Simulation summary

| Crystal | System | Functional | Remark | Result |
|---|---|---|---|---|
| CoSi thermal ALD (Co(acac)2 → SiH3CH3) on Co/Si-terminated CoSi(100) | doses: 10 Pa for 2 s then 100 Pa for 10 s, with 5 s purges, acac: acetylacetonate | a mean-field microkinetic model on r²SCAN+rVV10//rev-vdW-DF2 (worse than guessing on published processes) | this model missed its lab check; growth from the precursor alone may be false; the model has no sink for the precursor's carbon, so any that stays limits growth; the precursor may be bound too weakly, as this method favours another spin; the slab's lower magnetic state isn't used; no growth of CoSi, with solid SiO2 favoured; that may be false, as this functional puts deposition too far uphill | net growth per cycle of cobalt at a deposition temperature of 100 °C 0.00 atoms/nm²; net growth per cycle of silicon at a deposition temperature of 100 °C 0.00 atoms/nm²; net growth per cycle of cobalt at a deposition temperature of 200 °C 0.00 atoms/nm²; net growth per cycle of silicon at a deposition temperature of 200 °C 0.00 atoms/nm²; net growth per cycle of cobalt at a deposition temperature of 300 °C 0.00 atoms/nm²; net growth per cycle of silicon at a deposition temperature of 300 °C 0.00 atoms/nm² |
| thermal ALD cycle Co(acac)3 → SiH4 → H2 for CoSi2 on the Si-terminated (111) face of CoSi2 | doses: 10 Pa for 2 s then 100 Pa for 10 s then 100 Pa for 10 s, with 5 s purges, acac: acetylacetonate | a mean-field microkinetic model on r²SCAN+rVV10//rev-vdW-DF2 (worse than guessing on published processes) | this model missed its lab check; growth from the precursor alone may be false; the model has no sink for the precursor's carbon, so any that stays limits growth; no growth of CoSi2, with solid SiO2 favoured; that may be false, as this functional puts deposition too far uphill; not yet steady | net growth per cycle of cobalt at a deposition temperature of 200 °C 0.015 atoms/nm²; net growth per cycle of silicon at a deposition temperature of 200 °C 0.029 atoms/nm² |